Calculated properties

Pb9TiO11 [P4] by r²SCAN+rVV10 => relaxation strain of the exfoliated layer -1.6 %, center-to-center distance between adjacent layers in the bulk 4.74 Å, closest atomic contact between neighboring layers 3.00 Å